Computed values

Compound & Symmetry & Theory & Valence spin splitting [meV] & Valence spin splitting coefficient α [eV Å] & Conduction spin splitting [meV] & Conduction spin splitting coefficient α [eV Å] \\
\hline
orthorhombic Tl₂Ca₃O₆ & Pbam & r²SCAN+SOC & 0.00 & 0.00 & 0.00 & 0.00 \\
C7H5O2Cl & P-1 & r²SCAN+SOC & 0.00 & 0.00 & 0.00 & 0.00 \\